DFT results

1. Lu4Nb3VO16 (C2, No. 5): r2SCAN+rVV10 atomic volume 11.6 Å³/atom
2. Y2AsO4(N3) (C2, No. 5): r2SCAN+rVV10 atomic volume 14.4 Å³/atom
3. TaSeS (R3m, No. 160): r2SCAN meta-GGA atomic volume 21.6 Å³/atom
4. LiSbS2 (Pmn21): HSE06 hybrid DFT atomic volume 24.1 Å³/atom
5. PI3 (P31m, No. 157): rev-vdW-DF2 atomic volume 43.9 Å³/atom
6. Pb3InSe3Cl (R3m): r2SCAN+rVV10 atomic volume 29.7 Å³/atom
7. Na2ZnGaH2 (R3m, No. 160): r2SCAN meta-GGA atomic volume 16.8 Å³/atom
8. AuSnBi (F-43m): r2SCAN meta-GGA atomic volume 27.2 Å³/atom
9. warwickite-type MgGaO(BO3): r2SCAN meta-GGA atomic volume 9.4 Å³/atom
10. RaZr4S8 (P2/m, No. 10): r2SCAN meta-GGA atomic volume 28.0 Å³/atom
11. LiInTe2 (I41/amd): r2SCAN+rVV10 atomic volume 27.2 Å³/atom
12. Sr2AgPI2 (P-3m1): r2SCAN+rVV10 atomic volume 32.9 Å³/atom